DFT results

tetragonal sodium barium tungsten oxide (NaBa7W8O32) [I-4, No. 82] by B3LYP => total magnetic moment per atom 0.02 μ_B/atom
B2 rhodium aluminide [Pm-3m, No. 221] by DFT-r2SCAN => modulus of rigidity 117 GPa, elastic modulus (E) 298 GPa
monoclinic strontium gallium arsenide (SrGa2As2) [P2/m, No. 10] by r2SCAN+rVV10 => elongation of the Wulff shape 1.12, degree of flatness of the equilibrium particle shape 1.08, Wulff area fraction of the main facet family 67 %, ⟨γ⟩_Wulff 0.62 J/m2, 5 nm particle formation energy -0.651 eV per atom, equilibrium morphology sphericity 0.805
tetragonal copper indium tin selenide (CuInSnSe4) [I-4, No. 82] by DFT-r2SCAN => total magnetic moment per atom 0.00 μ_B/atom
tetragonal intermetallic TiTa2Nb2 [I4/mmm, No. 139] by DFT-r2SCAN => modulus of rigidity 35 GPa, elastic modulus (E) 99 GPa
cubic Sr24Sn3CO32 [Pm-3m, No. 221] by r2SCANh => total magnetic moment per atom 0.00 μ_B/atom
monoclinic NiSi31B16P16 [C2, No. 5] by DFT-HSE06 => calculated band gap 0.60 eV
triclinic intermetallic La13Ga2 [P-1, No. 2], (131)-oriented surface by DFT-r2SCAN => work function Φ 2.99 eV
monoclinic KGd(CO3)2 [C2/c, No. 15], gap: HSE06, wavelength: 589, thickness: 500 by r2SCAN+rVV10 with independent particles and HSE06's gap, at 589 nm => sub-direct-gap refractive index n(589 nm) 1.66, birefringence at 589 nm (if below the direct band gap) 0.129
tetragonal K2CdGeTe4 [I-42m, No. 121] by DFT-r2SCAN => E_f -0.74 eV per atom
Ge4Te3S [P2/c], (021) surface by r2SCAN+rVV10 => E_surf 0.35 J/m2
tetragonal intermetallic Ta4W5 [I4/mmm, No. 139] by DFT-r2SCAN => mean atomic volume 16.7 Å3/atom